Calculated properties

Formula & Space group & Functional & Density of states N(E) averaged over approximately E$_{F}$ ± 0.2 eV [states/eV per atom] \\
\hline
CuAuSn & I4/mmm & DFT (PBEsol) & 0.289 \\